Computed values

parallel bilayer of GaSe-type InTe in AbbA AbbA stacking, stacking notation starts at the bottom, capitals mark anions by HSE06-D3(BJ) on r2SCAN+rVV10 geometries (remark: not checked against measurements; sensitive to the layer spacing, which this method didn't relax) → stacking energy relative to AbbA BccB 177.48 meV per unit cell
SiH<sub>2</sub>Cl–Cl bond-breaking step SiH<sub>2</sub>Cl<sub>2</sub>* → SiH<sub>2</sub>Cl* + Cl* on Si-terminated NbSi<sub>2</sub>(10-12) with 3.9 N(CH<sub>3</sub>)<sub>2</sub> nm⁻² preadsorbed, simulation cell of 1.53 nm² in the surface plane by harmonic transition-state theory on r2SCAN+rVV10//rev-vdW-DF2 (remark: the same calculation in rev-vdW-DF2 missed its lab check on clean surfaces' barriers; the surface itself rearranges; the barrier may be far too high, as the path may not begin at the reactant's lowest pose; the layer rearranges into a higher form than its reference, and a lower one may exist; getting through the layer probably has a higher barrier; the saddle is mainly another motion than the bond's breaking; further bonds break past the saddle) → base-10 logarithm of the per-site reverse rate constant in s⁻¹ at 300 °C and unit coverages 2.1
N vacancy at the 180° domain wall on (11-20) in wurtzite GaN, armchair-type inversion boundary, defect charge +1, wall area per defect 114 Å² by r2SCAN on r2SCAN+rVV10 geometries (remark: not checked against measurements; uncorrected for its images' field, which can attract the wall) → defect–domain-wall binding energy (positive = attractive) 0.298 eV, absolute energy difference between the two domains 0.000 eV
Sb on the Si site at the coincidence interface between the (110) face of tetragonal MoSi<sub>2</sub> and two graphene layers, 0.71 nm² per solute atom, 4:13 coincidence of surface unit cells, 13.9° in-plane rotation, strain in graphene of 2.1% and 1.8% by rev-vdW-DF2 (remark: not checked against measurements; an idealized interface, with no sites tried inside the graphene) → solute segregation energy to the energetically preferred site from a substitutional site in bulk MoSi<sub>2</sub> (negative if bound) -1.72 eV
amorphous Ga-Zn oxide (Ga:Zn = 1:2), O atom (bonded to 1 Ga and 3 Zn at 1.88 to 2.05 Å), defect-free, quenched sample 4 by HSE06 on r2SCAN geometries (remark: such values missed their lab check; a learned potential made the glass) → oxygen-17 quadrupolar coupling C_Q 1.80 MHz
reaction Al(CH3)3* → Al(CH3)2* + CH3* on Al/Ni-terminated NiAl(110) precovered with 1.2 dmap per nm², 1.64 nm² cell, dmap: 1-dimethylamino-2-propoxide by rev-vdW-DF2 (remark: counts from the reactant's rearranged layer; the top may be too high, as its layer is in a higher form than the reactant's; the search may have missed a lower arrangement of the layer) → r(Al···C) of the scissile bond in the transition structure 3.10 Å, TS imaginary mode frequency with a frozen slab (absolute value) 49 cm⁻¹, q<sub>ads</sub>(TS), net Bader charge 0.00 e, ΔE<sub>ZPE</sub>‡ for the forward reaction -0.02 eV
β-Ga2O3 (C2/m), Li on Ga's site next to N on O's site, charge +1, spin 1, on the Ga site with 4 O at a mean 1.84 Å and the O site with 3 Ga at a mean 1.91 Å, about C1 symmetry, nucleus: N with 1 O at 1.27 Å, 1 Ga at 2.20 Å and 1 Li at 2.36 Å, part of the defect and with the most spin by r2SCAN on HSE06 geometries (remark: in a test radical the isotropic part was over 25% off the all-electron value) → isotropic part of the nitrogen-14 hyperfine tensor 49.5 MHz, axial part b of the ¹⁴N hyperfine interaction (A∥ = a<sub>iso</sub> + 2b) -20.1 MHz
4H-carborundum, C<sub>Si</sub>-F<sub>i</sub>, at the h site of Si, total magnetic moment 0 μ_B for q = +1 and 1 μ_B for q = 0 by HISS + one-dimensional multiphonon theory with HSE06 coupling (remark: one charge is never the lowest (negative U); from an extrapolated curve; other routes probably dominate; such values missed their lab check badly, and real capture can be far faster) → electron capture cross-section σ<sub>n</sub> at room temperature via direct multiphonon emission, defect charge q = +1 before capture 1.7e-15 cm²
gas-phase protolysis Co(EtCp)2 + HCl → Co(EtCp)Cl + EtCpH, EtCpH: 1-ethylcyclopentadiene by PW6B95-D3(BJ)//ωB97X-D3(BJ) (remark: the same calculation in ωB97M-V missed its lab check on activation energies; DFT didn't confirm the whole path) → transition-state enthalpy (298 K, doublet, step 2 of 2) relative to infinitely separated reactants 76.0 kJ mol⁻¹
zircon-type hafnium(IV) silicate, Si<sub>Hf</sub>-Ti<sub>Hf</sub>, most favourable atomic arrangement for each defect charge by HSE06 (remark: not checked against measurements) → defect relaxation volume in charge state -1 at E<sub>F</sub> = E<sub>VBM</sub> -9.2 Å³, relaxation volume for q = -1, E<sub>F</sub> at the CBM -13.1 Å³
Si-O bond breaking by H2O in the water-solvated Si(OH)F<sub>2</sub>-OSiH<sub>3</sub> cluster model of SiO<sub>2</sub>, 6 additional explicit water molecules, pure water, associative pathway, not the lowest one found by ωB97M-V/SMD//B3LYP-D4 (remark: this method missed its lab check) → free energy of activation ΔG<sub>act</sub> (25 °C, max. rise from reactants or any prior minimum) 37.0 kJ mol⁻¹
amorphous InGaZnO4 with 6.9 OH per nm², band of the Ga-O stretch of OH bonded to Ga (one mode per cell) at the reacting site before the step O-SnMe3* + H2O → O-SnMe2(OH)* + CH4 (earlier: SnMe4 binds at O-H and loses Me as CH4), 1.2 nm² cell by rev-vdW-DF2 (remark: such values missed their lab check in r2SCAN+rVV10; one small patch, and a learned potential made the glass) → harmonic frequency 581 cm⁻¹
elementary step *SiBr<sub>2</sub> → *SiBr + *Br on tetragonal-phase MoSi<sub>2</sub>(110) with mixed Mo/Si termination by harmonic transition-state theory on RPBE//rev-vdW-DF2 → lg(k<sub>fwd</sub>/s⁻¹) at 200 °C 8.5, lg(k<sub>fwd</sub>/s⁻¹) at 300 °C 9.2, lg(k<sub>fwd</sub>/s⁻¹) at 400 °C 9.7, base-10 logarithm of the per-site reverse rate constant in s⁻¹ at 300 °C and unit coverages 7.7, log10 of the reactive sticking coefficient at 300 °C 0.0
uncovered (0001) face of ruthenium, loss peak (mostly the C-O stretch of O bonded to C and Ru) in the infrared difference spectrum (after less before, reacting groups only, field normal to the surface, 20 cm-1 line width) of the step W(CO)5* → W(CO)4* + CO* (earlier: W(CO)6 dissociates at its bond to CO), lateral cell size 1.0 nm² by r2SCAN+rVV10 (remark: such values missed their lab check in r2SCAN+rVV10; the product may have lower forms) → harmonic frequency 1564 cm⁻¹
clean W(110) single-crystal surface, ordered monolayer of the sulfonic acid C18H38O3S (R-SO3H → RSO3* + ½ H2, R = octadecyl), 4.72 molecules/nm², 1 per cell by rev-vdW-DF2 (remark: this kind of calculation missed its lab check; such changes were mostly too negative; its size may be too small, as electrons may leak into the layer) → work function change upon coating -3.45 eV
the reaction Al(CH3CH(CH2)CH3)3I* → Al(CH3CH(CH2)CH3)3* + I* on Al/Cu-terminated η2-CuAl(001) (axes b < c < a) by harmonic transition-state theory on RPBE//rev-vdW-DF2 (remark: a pose with a barely broken bond is lower) → base-10 logarithm of the per-site reverse rate constant in s⁻¹ at 300 °C and unit coverages 9.4
aqueous H<sub>2</sub>O + SiF<sub>3</sub>(OHf(OH)<sub>3</sub>) reaction that gives SiF<sub>3</sub>(OH) + Hf(OH)<sub>4</sub>, 1 mol dm⁻³ in pure water, undissociated forms, no explicit solvent by r2SCAN-D4/SMD//B3LYP-D4 (remark: checked against only a few measurements) → reaction free energy at 25 °C 26.3 kJ mol⁻¹
Ti-N bond-breaking reaction in wet etching of an oxidized titanium nitride surface (modeled as the cluster Ti(OH)<sub>3</sub>-NHTi(OH)<sub>3</sub>) by aqueous H<sub>2</sub>SO<sub>4</sub>, explicit solvation by 3 extra waters, 1 molar etchant in preassociated form, bond from metal to entering group formed first by ωB97M-V/SMD//B3LYP-D4 (remark: this method missed its lab check; includes the metal's uptake of water; the metal may hold too few waters; forms with a further bridge, which can be much lower, were left out) → electronic energy ΔE of the product complex referenced to the free reactants -238.8 kJ mol⁻¹
H_i in a-In-Si-O (In:Si = 14:1), independent structural model 4 with 152 atoms by HSE06 (relaxed in HSE06) + transition-state theory with r2SCAN prefactors (remark: a learned potential made the glass; the activation energy is too high, to judge by measurements on In-Ga-Zn oxides) → log10 D (cm²/s) at 100 °C, q = +1 -15.2, log10 D (cm²/s) at 200 °C, q = +1 -12.3, log10 D (cm²/s) at 300 °C, q = +1 -10.4, log10 D (cm²/s) at 400 °C, q = +1 -9.1
zircon (ZrSiO<sub>4</sub>), F<sub>O</sub>-P<sub>Si</sub>, charge -1, spin 1/2, about C1 symmetry, nucleus: O with 1 P at 1.65 Å and 2 Zr at 2.18 to 2.24 Å, 4.21 Å from the atom with the most spin by r2SCAN on HSE06 geometries (remark: this charge is never the stable one) → eQV_zz/h at the ¹⁷O nucleus -4.73 MHz, Voronoi spin population of the atom 0.016 electrons
aminated monoclinic HfO<sub>2</sub>(001) (bridging NH<sub>2</sub>: 3.8 nm⁻², bridging OH: 3.8 nm⁻²), O atom (bonded to O, and to N of the surface) of intact adsorbed O3, adsorbate coverage of 0.95 per nm² by HSE06 ΔSCF on r2SCAN+rVV10 geometries (remark: its lab check passed, but had no case like this; the surface is metastable, as it has a lower form; at best metastable, as a reacted form is lower; a bond of the surface opens; less sure, as electrons probably drifted into a level that the hole pulls down) → O 1s core ionization energy (relative to the vacuum level of the surface with no adsorbate, calibrated using one experimental peak) 538.63 eV, O 1s CLS relative to the substrate component 3.93 eV
rupture of the silicon–carbon bond of the low-k organosilicate model compound Si(OH)<sub>3</sub>-CH<sub>3</sub> by the HF<sub>2</sub>⁻ anion in an aqueous medium, 4 additional explicit H₂O, etchant at 1 mol L⁻¹, associative reaction path by PBE0-D3(BJ)/SMD//B3LYP-D4 (remark: this method missed its lab check) → ΔG<sub>RC</sub> relative to isolated reactants (T = 25 °C) 4.7 kJ mol⁻¹, relative Gibbs energy of TS1 (Si-F formation, 25 °C, separated reactants taken as zero) 68.6 kJ mol⁻¹, ΔG<sub>IM</sub> relative to the sum of the isolated reactants (adduct intermediate, T = 25 °C) 49.0 kJ mol⁻¹, ΔG<sub>TS2</sub> relative to the free reactants (Si-C breaking with H transfer, T = 25 °C) 154.6 kJ mol⁻¹, Gibbs free energy of the product complex relative to the separated reactants at 25 °C -90.8 kJ mol⁻¹
dissociation N<sub>2</sub>H<sub>4</sub>* → NH<sub>2</sub>NH* + H* on the Mo(110) surface precovered with 1.1 toluene molecules per nm², simulation cell of 1.75 nm² in the surface plane by r2SCAN+rVV10//rev-vdW-DF2 (remark: not checked against measurements) → energy of reaction with all species adsorbed separately -1.44 eV
cubic diindium trioxide, F<sub>O</sub>-V<sub>In</sub>, 6-fold O-coordinated In site, mean distance 2.19 Å, total magnetic moment 2 μB for q = +2 and 1 μB for q = +1 by DD-r2SCAN (remark: the same atoms are lower as another defect; such values missed their lab check) → PL FWHM (0 K, electron capture, initial charge +2) 0.49 eV
CH<sub>3</sub>C overlayer on Ir(100), simulation cell of 1.19 nm² in the surface plane by optB88-vdW//rev-vdW-DF2 → E<sub>form</sub> per adsorbate (mean, 10.1 nm⁻², reference states CH<sub>4</sub>(g), H<sub>2</sub>(g)) 1.32 eV
bulk diffusion of Mg in Al by PBEsol (remark: the same calculation in r2SCAN missed its lab check) → activation energy for diffusion (including any defect formation energy) 1.33 eV
anatase TiO2 (I41/amd) with H on 0.781% of the O sites (4.6×10²⁰ cm⁻³), periodic array of neutral dopants, at the undoped r2SCAN lattice, no spin-orbit coupling by TASK on r2SCAN geometries (remark: not checked against measurements) → Fermi energy measured from the bottom of the conduction band for rigid filling of the undoped host bands with as many electrons 0.202 eV, D(E<sub>F</sub>) for rigid bands of the pure host at matched electron density 3.8e+21 per eV per cm³
Nb2N (P-31m), Ti migration by the interstitial mechanism by optB86b-vdW on r2SCAN geometries (remark: not checked against measurements) → migration barrier within the (001) plane 0.64 eV, E<sub>m</sub> (3D) 0.70 eV, dissolution energy of Ti at the rate-limiting saddle point (reference: bulk titanium) 6.40 eV
TaN (P-6m2), interstitial I, most stable site, I takes a site of N and pushes that atom out, I next to 4 N and 6 Ta, host N displaced off the lattice sites, I taken from I2 gas by RPBE on rescaled r2SCAN geometries (remark: not checked against measurements; the small cell strains the interstitial, raising its energy) → solution energy without ZPE correction 15.40 eV, energy of dissolution (r2SCAN ZPVE included) 15.45 eV
C1 (CaF2-type) NiSi<sub>2</sub> with W substituted on Ni sites at the Σ11 (113)[1-10] symmetric tilt grain boundary, substitutional at the most compressed Ni site, one solute per 0.72 nm² by r2SCAN (remark: not checked against measurements) → energy change on moving the solute from a substitutional site in bulk NiSi<sub>2</sub> to the segregation site 0.47 eV
bulk solid phase of MgF<sub>2</sub> (P42/mnm), etch reaction MgF2(s) + 2 Htfac(g) → Mg(tfac)2(g) + 2 HF(g) (tfac = trifluoroacetylacetonate) by RPBE//r2SCAN+rVV10 (remark: only r2SCAN+rVV10 has a lab check's verdict) → overall reaction energy, normalised to the number of atoms removed 1.75 eV
dangling bond of Ge3≡Ge• type near the Ge(001)/HfO<sub>2</sub> interface, 0.7 Å into the Ge from interface 2, the lower (001) face of Ge against HfO2, total charge 0, reaction: Ge-H + H2O → Ge-OH + H2 by HSE06 (remark: one path at one site in one model; may include a change elsewhere in the stack; not checked against measurements) → E<sub>IS</sub> − [E(neutral passivated site) + E(H<sub>2</sub>O, gas)] -0.14 eV, transition-state energy relative to the isolated neutral passivated site and gas-phase H<sub>2</sub>O 1.38 eV, ΔE of the final state (reference: passivated site alone at q = 0 and free H<sub>2</sub>O) -0.28 eV